Calculated properties

Q: What does RPBE on rescaled rev-vdW-DF2 geometries give for F absorbed interstitially beneath the N-terminated (10-11) surface of ε-phase TaN (fluorine overlayer of 4.8 atoms/nm² (4 per cell), most loosely bound atom at its most stable interstitial site within a depth of 2.15 Å, others left adsorbed) (remark: the same calculation in rev-vdW-DF2 missed its lab check on pure metals; metastable, as a structure with a displaced host atom lies lower)?
A: The energy relative to F on the surface is 4.05 eV.

Q: What does r²SCAN+rVV10 on rescaled rev-vdW-DF2 geometries give for TiSi2(131) (C54 structure) with mixed Si/Ti termination and subsurface interstitial F (axes a < b < c, the most weakly bound atom of an adsorbed layer of 5.4 F atoms/nm² (4 per cell), with the others left on the surface, most stable site 2.15 to 4.3 Å deep) (remark: the same calculation in rev-vdW-DF2 missed its lab check on pure metals; metastable, as a structure with a displaced host atom lies lower)?
A: The energy relative to F on the surface is 3.04 eV.

Task: estimate the RPBE on rescaled rev-vdW-DF2 geometries result for subsurface interstitial F under the Si-terminated tetragonal MoSi2(112) surface (the most weakly bound atom of an adsorbed layer of 9.7 F atoms/nm² (8 per cell), with the others left on the surface, most stable site up to 2.15 Å deep) (remark: the same calculation in rev-vdW-DF2 missed its lab check on pure metals).
Answer: energy relative to F on the surface 5.52 eV

Q: What does rev-vdW-DF2 give for subsurface interstitial F under the Al/Ni-terminated NiAl(110) surface (the most weakly bound atom of an adsorbed layer of 5.7 F atoms/nm² (4 per cell), with the others left on the surface, most stable site up to 2.15 Å deep) (remark: this method missed its lab check on pure metals)?
A: The energy relative to F on the surface is 1.81 eV.

Q: What does r²SCAN+rVV10 on rescaled rev-vdW-DF2 geometries give for interstitial fluorine under the surface of ferromagnetic nickel(111) (fluorine overlayer of 10.5 atoms/nm² (5 per cell), most loosely bound atom at its most stable interstitial site within a depth of 2.15 Å, others left adsorbed) (remark: the same calculation in rev-vdW-DF2 missed its lab check on pure metals)?
A: The energy relative to F on the surface is 3.68 eV.

Q: What does r²SCAN+rVV10 on rescaled rev-vdW-DF2 geometries give for an interstitial F atom in the subsurface layers of the Al/Ir-terminated IrAl(110) slab (fluorine overlayer of 5.9 atoms/nm² (3 per cell), most loosely bound atom at its most stable interstitial site within a depth of 2.15 Å, others left adsorbed) (remark: the same calculation in rev-vdW-DF2 missed its lab check on pure metals; a whole plane shifted sideways, so it may depend on the slab's size)?
A: The energy relative to F on the surface is 5.20 eV.

Q: What does BEEF-vdW on rescaled rev-vdW-DF2 geometries give for F absorbed interstitially just under the (100) surface of Mo (fluorine overlayer of 10.1 atoms/nm² (8 per cell), most loosely bound atom at its most stable interstitial site within a depth of 2.15 Å, others left adsorbed) (remark: the same calculation in rev-vdW-DF2 missed its lab check on pure metals)?
A: The energy relative to F on the surface is 4.24 eV.

Q: What does r²SCAN+rVV10 on rescaled rev-vdW-DF2 geometries give for F absorbed interstitially just under the (100) surface of Cu (F areal density 1.7 nm⁻², energetically preferred site between 2.15 and 4.3 Å deep) (remark: the same calculation in rev-vdW-DF2 missed its lab check on pure metals; reference state: has an imaginary mode, so a lower structure may lie near)?
A: The energy relative to F on the surface is 3.32 eV.